Calculations on a sheet of GeSiP<sub>2</sub> [Cm, no. 8] (1 ML) with PBE+D3(BJ) yield an energy of cleavage of 0.4 J/m2.

Calculations on a (001)-oriented Bi<sub>4</sub>Ni<sub>3</sub> surface [C2/m, no. 12] (5.4-Å-thick slab) with GGA-PBEsol yield a surface energy of 0.3 J/m2.